## SiMe3Cl adsorbed on amorphous SiO2 with 2.1 OSiMe3 and 2.1 OH per nm², intact molecule, surface coverage 0.69 nm^-2
r²SCAN+rVV10 results
remark: one small patch, and a learned potential made the glass
surface preparation energy (distortion to the adsorption geometry): 0.16 eV
adsorbate deformation energy: 0.02 eV
adsorbate-slab interaction energy, excluding deformation energies: -0.72 eV
nonlocal dispersion component of E$_{ads}$: -0.41 eV